When Ge2BiSbS5 (space group R3m, No. 160) (+4.5% axial strain in the [1-100] direction) is calculated with rev-vdW-DF2, the lattice constant a is 3.985 Å, the lattice constant c is 48.31 Å, the density is 4.919 g/cm³, the mean distance to the nearest neighbour is 2.628 Å, the shortest distance from Bi to its first shell of neighbours is 2.699 Å and the longest distance from Bi to its first shell of neighbours is 3.013 Å.
We ran r2SCAN meta-GGA on the tantalum tungsten vanadium carbide Ta2W3VC6 (space group Cm, No. 8) ((010)-plane biaxial strain: -2%) and found that its lattice constant a is 5.780 Å, its lattice constant b is 5.693 Å, its lattice constant c is 7.645 Å, its density is 13.94 g/cm³, its mean distance to the nearest neighbour is 2.171 Å and its shortest distance from V to its first shell of neighbours is 2.137 Å.
When Sc2CO (space group R-3m, No. 166) ((0001)-plane biaxial strain: +1.6%) is calculated with r2SCAN meta-GGA, the lattice constant a is 3.295 Å, the lattice constant c is 15.77 Å, the density is 3.962 g/cm³, the mean distance to the nearest neighbour is 2.296 Å, the shortest distance from O to its first shell of neighbours is 2.345 Å and the longest distance from O to its first shell of neighbours is 2.345 Å.
We ran GGA-PBEsol on the titanium vanadium oxide TiVO4 (space group I-4m2, No. 119) (at 8 GPa) and found that its lattice constant a is 3.733 Å, its lattice constant c is 8.958 Å, its density is 4.332 g/cm³, its mean distance to the nearest neighbour is 1.890 Å, its shortest distance from O to its first shell of neighbours is 1.884 Å and its longest distance from O to its first shell of neighbours is 1.983 Å.